Calculated properties

| Crystal | Symmetry | Case | Theory | Remark | Result |
|---|---|---|---|---|---|
| HCl* → Cl* + H* on Co/Si-terminated CoSi2(110) | - | - | rev-vdW-DF2 | this method missed its lab check | reaction barrier measured from the adsorbed reactant 0.08 eV; apparent activation energy relative to the gas-phase reactant -0.20 eV |
| SiH3(NEt2) adsorbed on bare anatase TiO2(101) | - | molecular adsorbate, areal density 0.86 nm⁻² | HSE06-D3//r²SCAN+rVV10 | not checked against measurements | energy of adsorption, negative when adsorption is favorable -1.16 eV |
| TiO2:Pb (rutile, 1 Pb_Ti + 1 V_O in 16 f.u.) | - | minimum-energy configuration among those examined, no residual stress, sp. gr. Cm, rutile parent-cell axes (a ≤ b) | r²SCAN+rVV10 | not checked against measurements; the rutile cell is partly reconstructed; the rutile cell can't hold a distortion that may lower it | a-axis length 4.627 Å; lattice parameter b 4.627 Å; unit cell parameter c 2.963 Å; formula-unit volume 31.71 Å3; maximum angular distortion of the unit cell from 90° 1.1 deg |
| single-silanol-terminated (101) surface of α-cristobalite SiO2 with a hydroxyl density of 4.9 nm⁻² | - | etch step (*O)2SiF2 + COF2(g) → (*O)SiF3 + *OCOF (COF2 breaking the Si-O back bond; once the site has reacted with 1 HF), 1.63 nm² surface cell | HSE06-D3(BJ)//r²SCAN+rVV10 with a CCSD(T) cluster correction | r2SCAN+rVV10 missed its lab check on barriers | forward barrier from the adsorbed state 2.29 eV; E(TS) − E(separated reactants) 1.88 eV; reverse barrier 2.06 eV |
| amorphous InGaZnO4 with a low mass density of 4.75 g cm⁻³ | - | O atom (bonded to 3 In and 1 Zn; 3.13 Å from the defect) at an O vacancy (charge +2; the missing O was bonded to 2 In and 2 Zn; nearest metals Zn at 1.9 Å, Zn at 2.3 Å, In at 2.3 Å, In at 3.0 Å and Zn at 3.3 Å) | DFT (r2SCAN) | such values missed their lab check; a learned potential made the glass; the structure isn't a minimum in HSE06; includes a lasting rearrangement of the glass | NQCC C_Q for ¹⁷O -3.46 MHz; quadrupolar asymmetry 0.12 |
| splitting of CH3C(CH2)O* into co-products CH3CO* and CH2* on the (111) face of copper | - | - | RPBE//rev-vdW-DF2 | not checked against measurements | energy of reaction with all species adsorbed separately 1.40 eV |
| amorphous indium gallium zinc oxide with an atomic ratio of In:Ga:Zn = 2:1:1 | - | In atom (neighbours O at 2.10, 2.14, 2.19 and 2.25 Å; H at 1.83 Å; nearest metal Ga at 3.17 Å; 1.83 Å from the defect) at an O vacancy holding one H (charge +1; as H on metal; the missing O was bonded to 2 In and 1 Ga; nearest metals In at 2.1 Å, In at 2.1 Å, Ga at 2.8 Å, Zn at 3.7 Å and Ga at 3.9 Å) | HSE06 on r²SCAN geometries | such values missed their lab check, which had only other elements; a learned potential made the glass; includes a lasting rearrangement of the glass | nuclear quadrupole interaction constant C_Q(¹¹⁵In) -174 MHz; quadrupolar asymmetry 0.41 |
| the aqueous reaction HF + SiH(SiH3)2(OSiH3) → SiF(SiH3)2(OSiH3) + H2 | - | undissociated molecules at 1 mol/L in pure water, no explicit solvent | PBE0-D3(BJ)/SMD//B3LYP-D4 | checked against only a few measurements; the continuum hydrates HF too weakly | ΔrG(25 °C) -94.9 kJ/mol |
| Pd2YSi2 | I4/mmm, #139 | - | DFT (r2SCAN) | not checked against measurements | ρ₀λ product along a (constant mean free path approximation) 14.9 ×10⁻¹⁶ Ω m²; ρ₀λ product along c (constant mean free path approximation) 7.55 ×10⁻¹⁶ Ω m²; product of bulk resistivity and electron mean free path, averaged over current directions, with constant mean free path 11.2 ×10⁻¹⁶ Ω m² |
| elementary step CH3NC* → CH2NC* + H* at the Al/Rh-terminated (110) surface of RhAl | - | - | r²SCAN+rVV10//rev-vdW-DF2 | the same calculation in rev-vdW-DF2 missed its lab check; the barrier may be too low, as DFT didn't follow the whole path | reaction barrier measured from the adsorbed reactant 1.50 eV |
| the gas-phase reaction Si(CH3)3(OC(CH3)(CHC(CH3)(O))) → Si(CH3)(OC(CH3)(CHC(CH3)(O))) + C2H6 | - | - | r²SCAN-D4//PBE0-D3(BJ) | not checked against measurements | molar reaction enthalpy at 298 K 150.5 kJ/mol |
| Mo/o-Hf0.5Zr0.5O2/Mo stack in short circuit ((001)-oriented Pca2_1 film, (110)-oriented metal) | - | 8 cation planes thick, ordered alloy, bcc Mo strained to fit the film, abrupt single-domain model, polarization counted from cubic fluorite, with Al in place of all the outermost cations and 1/2 O removed for each outermost cation at its top interface, polarized away from the top interface, planes counted from the interface that the polarization points away from | r²SCAN+rVV10 | not checked against measurements | average Bader charge of the cations in cation plane 1 2.28 e; average Bader charge of the cations in cation plane 2 2.66 e; average Bader charge of the cations in cation plane 3 2.67 e; average Bader charge of the cations in cation plane 4 2.67 e; average Bader charge of the cations in cation plane 5 2.67 e; average Bader charge of the cations in cation plane 6 2.67 e |
| gaseous SbClBr2 | - | name: dibromochloroantimony | ωB97X-D3(BJ) | - | net Hirshfeld charge on the Sb atom 0.44 e; net Hirshfeld charge on the Cl atom -0.17 e; charge on each bromine atom by Hirshfeld partitioning -0.14 e |
| Cl-covered Si(111) | - | reaction SiCl2(g) + Cl* → SiCl3* (insertion in a surface bond) at a surface Si atom, 1.15 nm² cell | transition-state theory on HSE06-D3(BJ)//r²SCAN+rVV10 with a CCSD(T) cluster correction | not checked against measurements | log₁₀ of the rate of crossing the barrier from the gas, per free site, in s⁻¹, at p = 1 Torr and T = 400 °C -5.9; log₁₀ of the rate of crossing the barrier from the gas, per free site, in s⁻¹, at p = 1 Torr and T = 600 °C -4.3; log₁₀ of the rate of crossing the barrier from the gas, per free site, in s⁻¹, at p = 1 Torr and T = 800 °C -3.3; log₁₀ of the rate of crossing the barrier from the gas, per free site, in s⁻¹, at p = 1 Torr and T = 1000 °C -2.6; log10 of the rate constant in s⁻¹ from the adsorbed state at 400 °C 2.5; log10 of the rate constant in s⁻¹ from the adsorbed state at 600 °C 4.4 |
| wurtzite Al0.75Sc0.25N alloyed with Y at 4.17% of the cation sites | - | zero external stress, single Al34Sc12Y2N48 SQS cell, concerted ferroelectric switching via layered hexagonal geometry | HSE06 on r²SCAN+rVV10 geometries | - | theoretical energy band gap (at the transition state) 3.0 eV |
| amorphous Al2O3 surface bearing 7.2 OH groups per nm² | - | reaction O-H* + Ru(tmm)(CO)3 → O-Ru(CO)3(tmm·H)* (Ru(tmm)(CO)3 = tricarbonyl(trimethylenemethane)ruthenium) at a full inhibitor layer of ethanol (bound by EtOH + OH* → C2H5O* + H2O; 5.4 per nm²), 1.11 nm² surface unit cell, gas-phase pressure of 10 Pa | transition-state theory on rev-vdW-DF2//r²SCAN+rVV10 | not checked against measurements; from a constrained structure, not a true saddle; one patch of a glass that a learned potential made; the slab has a lower form; with estimated vibrations | log10 of the forward rate constant from the adsorbed state (s⁻¹) at 250 °C -32.8 |